- Ag1 Cu6 O8 [No. 225], (111) slab, slab: large: r²SCAN adsorption energy of F by r2SCAN 0.16 eV
- Zr2CSb2 [P-3m1], (0001) surface: r²SCAN adsorption energy of F by r2SCAN 0.26 eV
- Ag8 As1 Mo3 O16 [No. 115], (110) slab, slab: large: r²SCAN adsorption energy of F by r2SCAN 1.02 eV
- Al12 Mg1 [No. 148], slab: large: r²SCAN adsorption energy of F by r2SCAN -1.76 eV
- Co1 Fe1 P1 [No. 189], (11-21) slab, slab: large: r²SCAN adsorption energy of F by r2SCAN -0.70 eV
- In3 O2 Ti9 [No. 12], (001) slab: r²SCAN adsorption energy of F by r2SCAN -2.93 eV
- Ru3Si [P4/mmm], (102) surface: r²SCAN adsorption energy of F by r2SCAN -0.69 eV
- Ag1 Cu1 Ti2 [No. 129], (100) slab, slab: large: r²SCAN adsorption energy of F by r2SCAN -3.09 eV
- Al1 Cu1 Pt2 [No. 123], (102) slab: r²SCAN adsorption energy of F by r2SCAN -0.90 eV